Task: estimate the PET-MAD-S 1.6 (machine-learned potential) result for Cd4HgS4Se (Imm2, No. 44) (remark: without LO-TO splitting).
Answer: highest Γ-point phonon frequency 282 cm^-1

Q: What does rVV10 give for ordered Hf0.75Ti0.25S2 (R-3m, No. 166) (remark: without LO-TO splitting)?
A: The highest Γ-point phonon frequency is 329 cm^-1.

Q: What does SevenNet-0 (machine-learned potential) give for HfCo2B2 (I4/mmm, No. 139) (remark: without LO-TO splitting)?
A: The highest Γ-point phonon frequency is 627 cm^-1.

Task: estimate the PBEsol result for Zr2Ni2Au (P4/mbm, No. 127) (remark: without LO-TO splitting).
Answer: highest Γ-point phonon frequency 273 cm^-1

Q: What does PET-MAD-S 1.6 (machine-learned potential) give for BaAuAl2Ge (I4mm, No. 107) (remark: without LO-TO splitting)?
A: The highest Γ-point phonon frequency is 287 cm^-1.

Task: estimate the PET-OMat-S (machine-learned potential) result for Hf2Nb2CN2 (Imm2, No. 44) (remark: without LO-TO splitting).
Answer: highest Γ-point phonon frequency 598 cm^-1

Task: estimate the MACE-MPA-0 (machine-learned potential) result for La5GaSe4 (I4/m, No. 87) (remark: without LO-TO splitting).
Answer: highest Γ-point phonon frequency 144 cm^-1

Task: estimate the PBEsol result for In2GaSb3 (C2/m, No. 12) (remark: without LO-TO splitting).
Answer: highest Γ-point phonon frequency 149 cm^-1